First-principles data

a-Ga-Zn-O (cation ratio Ga:Zn = 1:1), Zn atom (bonded to 4 O; 2.23 Å from the defect) at an O vacancy (charge +2; the missing O was bonded to 2 Ga and 2 Zn; nearest metals Ga at 1.9 Å, Zn at 2.2 Å, Zn at 2.3 Å, Ga at 3.3 Å and Zn at 3.6 Å)
functional: r²SCAN
remark: such values missed their lab check; a learned potential made the glass; includes a lasting rearrangement of the glass
⁶⁷Zn C_Q: 41.3 MHz
quadrupolar asymmetry parameter η$_Q$: 0.67

amorphous 1:3:6 indium-gallium-zinc oxide, Zn atom (bonded to 4 O; 3.95 Å from the defect) at interstitial H (charge +1; as a hydroxyl; nearest metals Zn at 2.5 Å, Zn at 2.5 Å, Zn at 2.6 Å, Ga at 3.1 Å and In at 3.6 Å)
functional: r²SCAN
remark: such values missed their lab check; a learned potential made the glass; includes a lasting rearrangement of the glass
⁶⁷Zn C_Q: -11.6 MHz
quadrupolar asymmetry parameter η$_Q$: 0.84

a-In-Zn-O (cation ratio In:Zn = 1:2), Zn atom (bonded to 3 O; to 4 O without the defect; 1.83 Å from the defect) at an O vacancy holding one H (charge -1; as H on metal; the missing O was bonded to 4 Zn; nearest metals Zn at 1.6 Å, Zn at 1.6 Å, Zn at 1.8 Å, Zn at 2.1 Å and Zn at 3.3 Å)
functional: LAK on r2SCAN geometries
remark: such values missed their lab check; a learned potential made the glass; it may ionize in a larger cell; metals trap two of the electrons, and in HSE06 such forms are almost never as stable as charge +1
⁶⁷Zn C_Q: -17.1 MHz

a-In-Zn-O (cation ratio In:Zn = 1:5), Zn atom (bonded to 4 O at 1.92 to 2.07 Å) (the lower in coupling of 2 such), defect-free, melt-quenched sample 6
functional: HSE06 on r2SCAN geometries
remark: such values missed their lab check; a learned potential made the glass
⁶⁷Zn C_Q: 16.6 MHz

amorphous 1:2:1 indium-gallium-zinc oxide, Zn atom (bonded to 5 O; to 6 O without the defect; 2.64 Å from the defect) at an O vacancy holding one H (charge +1; as H on metal; the missing O was bonded to 2 Ga and 1 Zn; nearest metals Ga at 1.6 Å, Zn at 2.6 Å, Ga at 2.7 Å, Ga at 2.9 Å and Ga at 3.1 Å)
functional: HSE06 on r2SCAN geometries
remark: such values missed their lab check; a learned potential made the glass
⁶⁷Zn C_Q: -17.7 MHz

a-Ga-Zn-O (cation ratio Ga:Zn = 1:5), Zn atom (bonded to 4 O at 1.92 to 2.13 Å), defect-free, melt-quenched sample 4
functional: r²SCAN
remark: such values missed their lab check; a learned potential made the glass
⁶⁷Zn C_Q: 20.8 MHz
quadrupolar asymmetry parameter η$_Q$: 0.47

amorphous 2:1:3 indium-gallium-zinc oxide, Zn atom (bonded to 4 O at 1.89 to 2.03 Å), defect-free, melt-quenched sample 5
functional: r²SCAN
remark: such values missed their lab check; a learned potential made the glass
⁶⁷Zn C_Q: -24.2 MHz
quadrupolar asymmetry parameter η$_Q$: 0.61

amorphous 2:1:2 indium-gallium-zinc oxide, Zn atom (bonded to 5 O at 1.98 to 2.25 Å), defect-free, melt-quenched sample 6
functional: r²SCAN
remark: such values missed their lab check; a learned potential made the glass
⁶⁷Zn C_Q: 14.9 MHz
quadrupolar asymmetry parameter η$_Q$: 0.39

a-In-Zn-O (cation ratio In:Zn = 1:3), Zn atom (bonded to 4 O; 3.55 Å from the defect) at an O vacancy with one H 3.4 Å away (charge -1; as H on metal; the missing O was bonded to 4 Zn; the metals nearest to the vacant site are In at 1.8 Å, Zn at 1.9 Å, Zn at 1.9 Å, Zn at 2.7 Å and Zn at 3.1 Å)
functional: LAK on r2SCAN geometries
remark: such values missed their lab check; a learned potential made the glass; it may ionize in a larger cell; metals trap two of the electrons, and in HSE06 such forms are almost never as stable as charge +1
⁶⁷Zn C_Q: 25.7 MHz

a-Ga-Zn-O (cation ratio Ga:Zn = 1:2), Zn atom (bonded to 4 O at 1.89 to 2.03 Å), defect-free, melt-quenched sample 4
functional: r²SCAN
remark: such values missed their lab check; a learned potential made the glass
⁶⁷Zn C_Q: -22.1 MHz
quadrupolar asymmetry parameter η$_Q$: 0.68

amorphous In-Zn oxide (In:Zn = 2:1), Zn atom (bonded to 4 O; 2.66 Å from the defect) at interstitial H (charge +1; as a hydroxyl; nearest metals Zn at 2.5 Å, In at 2.6 Å, In at 2.6 Å, Zn at 2.7 Å and In at 2.8 Å)
functional: HSE06 on r2SCAN geometries
remark: such values missed their lab check; a learned potential made the glass
⁶⁷Zn C_Q: 21.4 MHz

amorphous 1:1:4 indium-gallium-zinc oxide, Zn atom (bonded to 5 O at 1.96 to 2.27 Å), defect-free, melt-quenched sample 5
functional: HSE06 on r2SCAN geometries
remark: such values missed their lab check; a learned potential made the glass
⁶⁷Zn C_Q: -17.5 MHz

amorphous 5:1:6 indium-gallium-zinc oxide, Zn atom (bonded to 4 O; to 5 O without the defect; 2.85 Å from the defect) at an O vacancy with one H 3.3 Å away (charge -1; as H on metal; the missing O was bonded to 2 In and 2 Zn; the metals nearest to the vacant site are In at 1.6 Å, Zn at 1.8 Å, Zn at 2.0 Å, Zn at 2.3 Å and Zn at 3.6 Å)
functional: HSE06 on r2SCAN geometries
remark: such values missed their lab check; a learned potential made the glass; it may ionize in a larger cell; metals trap two of the electrons, and in HSE06 such forms are almost never as stable as charge +1; the sign means little, as η is near 1
⁶⁷Zn C_Q: -14.2 MHz

a-InGaZnO$_4$ (low density, 5.53 g/cc), Zn atom (bonded to 4 O; 3.58 Å from the defect) at two interstitial H from a split H2 (charge 0; as one H on metal and a hydroxyl; the metals nearest to either H are Zn at 1.7 Å, Zn at 1.7 Å, Zn at 2.3 Å, Ga at 2.4 Å and Ga at 2.6 Å)
functional: LAK on r2SCAN geometries
remark: such values missed their lab check; a learned potential made the glass
⁶⁷Zn C_Q: -28.0 MHz

amorphous 1:3:2 indium-gallium-zinc oxide, Zn atom (neighbours O at 1.91, 2.01, 2.07 and 2.08 Å; nearest metal Ga at 3.08 Å; 2.51 Å from the defect) at interstitial H (charge +1; as a hydroxyl; nearest metals Zn at 2.5 Å, Zn at 2.5 Å, In at 2.6 Å, In at 2.7 Å and In at 2.8 Å)
functional: r²SCAN
remark: such values missed their lab check; a learned potential made the glass
⁶⁷Zn C_Q: -17.2 MHz
quadrupolar asymmetry parameter η$_Q$: 0.76

a-In-Zn-O (cation ratio In:Zn = 1:1), Zn atom (bonded to 4 O; 3.33 Å from the defect) at an O vacancy holding two H (charge +2; as one H on metal and a hydroxyl; the missing O was bonded to 3 In and 1 Zn; nearest metals Zn at 1.8 Å, In at 2.2 Å, In at 2.3 Å, In at 2.8 Å and In at 3.0 Å)
functional: r²SCAN
remark: such values missed their lab check; a learned potential made the glass; the sign means little, as η is near 1
⁶⁷Zn C_Q: -17.0 MHz
quadrupolar asymmetry parameter η$_Q$: 0.99

amorphous 1:4:1 indium-gallium-zinc oxide, Zn atom (bonded to 4 O at 1.88 to 2.08 Å), defect-free, melt-quenched sample 6
functional: HSE06 on r2SCAN geometries
remark: such values missed their lab check; a learned potential made the glass
⁶⁷Zn C_Q: -27.1 MHz

amorphous 10:1:1 indium-gallium-zinc oxide, Zn atom (bonded to 5 O; to 4 O without the defect; 2.49 Å from the defect) at interstitial H (charge +1; as a hydroxyl; nearest metals Zn at 2.5 Å, In at 2.7 Å, In at 2.8 Å, In at 2.8 Å and In at 3.4 Å)
functional: LAK on r2SCAN geometries
remark: such values missed their lab check; a learned potential made the glass
⁶⁷Zn C_Q: -16.0 MHz